DFT (PBEsol) predicts that wurtzite AlN with 12.5% Ga and 12.5% Y on the cation sublattice (zero stress, one Al₃₆Ga₆Y₆N₄₈ special quasirandom structure (SQS), single-domain) (remark: the same calculation in r2SCAN+rVV10 missed its lab check) has a d33 of 9.4 pm/V, a d31 of -4.1 pm/V, a d15 of -4.6 pm/V and an effective piezoelectric coefficient d33,f of a clamped film along c of 6.09 pm/V.

ωB97M-V//r2SCAN+rVV10 gives the reaction GeH2(g) + H* → GeH3* (insertion in a surface bond) at a surface Si atom on hydrogen-terminated Si(001)-2×1 surface (2.36 nm² supercell) (remark: not checked against measurements) a forward reaction barrier from the adsorbed state of 0.45 eV, an apparent barrier referenced to separated reactants of -0.43 eV and an E_a,rev of 1.58 eV.

rev-vdW-DF2 gives the reaction Rh(CH3C(O)CHC(CH2)O)(cod)* → Rh(cod)* + CH3C(O)CHC(CH2)O* on Rh(211) (cod: 1,5-cyclooctadiene) a transition-state Rh–O bond length for the bond being broken of 2.35 Å, a modulus of the imaginary harmonic frequency of the transition structure on a rigid slab of 49 cm-1, a Bader charge on the adsorbate in the transition state (net) of -0.50 e and a ZPE correction to E_a,fwd of -0.04 eV.

B3LYP-D4/C-PCM gives the 1st intermediate of aq. Si-N cleavage by HF (Si(NH₂)₃-NHBH₂, cluster model for SiBN) (3 further explicit waters, etchant at 1 mol/L, associative path; at this point: adduct) a r(Si–N_leaving) of 1.775 Å, a d(Si–F) of the new bond of 1.721 Å and an entering group–reaction centre–leaving group bond angle of 90 deg.

harmonic transition-state theory on optB88-vdW//rev-vdW-DF2 predicts that breakdown of CH₂NH already adsorbed on cobalt (0001) into CH₂* and NH* (remark: the same calculation in rev-vdW-DF2 missed its lab check on barriers) has a decadic logarithm of the forward rate coefficient in s⁻¹ at 200 °C of 4.8, a decadic logarithm of the forward rate coefficient in s⁻¹ at 300 °C of 6.3, a decadic logarithm of the forward rate coefficient in s⁻¹ at 400 °C of 7.4, a lg(k_rev/s⁻¹) at 300 °C, site-normalised, unit coverages of 1.9 and a log10 of the reaction probability per incident gas molecule at 300 °C of -0.1.

r2SCAN+rVV10 gives the band of the Ge-O stretch of OH bonded to Ge (2 modes per cell) at the reacting site after the step O-H* + SiMe3(NMe2) → O-SiMe3* + HNMe2 on 2×1-reconstructed (100) face of germanium with each row consisting of identically oriented OH–Ge–Ge–H dimers (1.3 nm² surface cell) (remark: the product may have lower forms) an intensity-weighted band centre (harmonic) of 656 cm-1 and a harmonic vibrational frequency upon H-to-D isotopic substitution of 646 cm-1.

r2SCAN+rVV10 on r2SCAN geometries predicts that one impact of a neutral 8 eV He atom on pristine tungsten (100) surface (incident along the normal, on a line that passes 0.55 Å from W at the top and 1.49 Å from W 1.5 Å below the top, slab at 0 K, at the moment of the greatest force on the projectile) (remark: not checked against measurements; one trajectory, not a mean) has a PE vs. resting slab + distant projectile of 6.81 eV.

harmonic transition-state theory on optB88-vdW//rev-vdW-DF2 predicts that the H-elimination step SiHN(C(CH₃)(NCH₃))(CH₃)(ad) → SiN(C(CH₃)(NCH₃))(CH₃)(ad) + H(ad) on Ru(10-15) (remark: the same calculation in rev-vdW-DF2 missed its lab check on barriers) has a decadic logarithm of the forward rate coefficient in s⁻¹ at 200 °C of 13.0, a decadic logarithm of the forward rate coefficient in s⁻¹ at 300 °C of 13.1, a decadic logarithm of the forward rate coefficient in s⁻¹ at 400 °C of 13.1 and a lg(k_rev/s⁻¹) at 300 °C, site-normalised, unit coverages of 6.5.

HSE06 on r2SCAN geometries predicts that an In atom (neighbours O at 2.11, 2.15, 2.18, 2.21, 2.21 and 2.24 Å; nearest metal Ga at 2.94 Å; 4.65 Å from the defect) at an O vacancy (charge +1; the missing O was bonded to 2 Ga and 3 Zn; nearest metals Ga at 1.6 Å, Zn at 2.3 Å, Zn at 2.4 Å, Ga at 2.4 Å and Zn at 2.4 Å) in low-density amorphous InGaZnO₄ (5.53 g/cm³) (remark: a learned potential made the glass; this form is never the stable one in HSE06) has a s-orbital spin population in the atom's PAW sphere of 0.003 electrons, a p-projected spin density integrated over the atomic PAW sphere of 0.001 electrons and a d-projected spin population within the atomic PAW sphere of 0.001 electrons.

ωB97X-D3(BJ) gives gaseous Sn(OH)3⁺ (singlet, cation of: trihydroxotin) a Sn partial atomic charge (Hirshfeld) of 1.15 e and a Hirshfeld q(OH) per ligand of -0.05 e.

RPBE//rev-vdW-DF2 predicts that cleavage of hydrogen from surface-bound SiH₃CH₃, with SiH₂CH₃ and H both staying adsorbed, on tetragonal WSi₂(112) terminated by silicon (remark: the reactant is unbound in this method, so this means little) has an activation barrier relative to the adsorbed reactant of 0.47 eV.

HISS predicts that an interstitial H atom paired with P substituting for Si (Hᵢ–P(Si)) in beta-Si₃N₄ (space group #176) (μ_tot(q = 0) = 0 μB, μ_tot(q = -1) = 1 μB) (remark: it has rearranged away from the named sites; one charge is never the lowest (negative U)) has a ΔQ (0/-1) of 3.19 amu^½ Å and a maximum displacement of any atom between the q = 0 and q = -1 geometries of 0.46 Å.

transition-state theory on optB88-vdW//r2SCAN+rVV10 predicts that the reaction O-H* + MoOCl4 → O-MoOCl3* + HCl on α-cristobalite SiO2(101) with 4.9 single silanols per nm² (1.63 nm² cell, gas at 10 Pa) (remark: not checked against measurements) has an Arrhenius activation energy for desorption of the gaseous product at 250 °C of 0.41 eV and a lg(k_des/s⁻¹) for gaseous product desorption, T = 250 °C of 11.9.

ωB97X-D3(BJ) gives the gas-phase protolysis TiF4 + (CH3)3CNH2 → Ti((CH3)3CNH)F3 + HF a Ti-N distance (new bond, first product) of 1.84 Å, a Ti-N Mayer BO (bond formed, product 1) of 1.15, a q_Ti (Hirshfeld, product 1) of 0.70 e, a H-F bond length in the second product (bond formed by the reaction) of 0.93 Å and a Mayer bond order (MBO) of the newly formed H–F bond in the second product of 0.97.

collision theory for hard spheres 5 Å across predicts that the gas-phase reaction of RhCl(CO) with SiH₂Cl₂ giving the oxidative-addition product RhH(SiHCl₂)Cl(CO) (remark: not checked against measurements; no saddle was found, and the real rate may be far lower; needs a change of spin, so may be far slower; may be far slower at low pressure) has a log₁₀ k_∞ at 100 °C (upper limit, singlet PES, k_∞ in cm³ molec⁻¹ s⁻¹) of -9.6, a log₁₀ k_∞ at 200 °C (upper limit, singlet PES, k_∞ in cm³ molec⁻¹ s⁻¹) of -9.5, a log₁₀ k_∞ at 300 °C (upper limit, singlet PES, k_∞ in cm³ molec⁻¹ s⁻¹) of -9.5 and a log₁₀ k_∞ at 400 °C (upper limit, singlet PES, k_∞ in cm³ molec⁻¹ s⁻¹) of -9.4.

r2SCAN with spin–orbit coupling + Boltzmann transport with a constant mean free path predicts that cubic Pt₃Ga₇ (space group #229) (r²SCAN geometry) (remark: not checked against measurements) has an orbital MR (B ⊥ I, Bλ = 100 T nm, three-axis average) of 3.4 %, an orbital MR (B ⊥ I, Bλ = 1000 T nm, three-axis average) of 59 %, an orbital magnetoresistance with field parallel to current (average of three axes, B times mean free path = 100 T nm) of 1.9 % and an orbital magnetoresistance with field parallel to current (average of three axes, B times mean free path = 1000 T nm) of 31 %.